With HSEsol, we obtain for CO8Sn3 (space group #160) (on the lattice of CTi3O8) a theoretical band gap of 2.4 eV.